First-principles data

Within HSE, InSnBi (space group F-43m) (lattice parameters set to AgSnBi values) is found to have a computed band gap of 0.00 eV.

Ir4Pt2NiRhAl4 (space group I4mm) was studied in DFT-LDA, where its computed band gap equals 0.00 eV.

ordered Mg<sub>0.25</sub>Cd<sub>0.25</sub>Zn<sub>0.5</sub>S (space group P-42m) was studied in mBEEF, where its computed band gap equals 2.87 eV.

BaCa<sub>2</sub>As<sub>2</sub> (space group P-3m1) (lattice parameters set to BaCa<sub>2</sub>P<sub>2</sub> values) was studied in r²SCAN, where its computed band gap equals 1.75 eV.